Calculated properties

TaRh2Ni in P4/mmm, no. 123, neutral vacant Ni site (Va_Ni), 32-atom supercell / PBEsol / DOS near EF (about ±0.4 eV): 0.705 states/eV per atom
ordered Cd0.5Zn0.5S0.8Se0.2 in Cm, no. 8, neutral vacant Se site (Va_Se) (site 2 of 2), 40-atom supercell / r2SCAN / calculated largest energy gap near the Fermi level: 1.692 eV / calculated E_LUMO − E_HOMO: 1.692 eV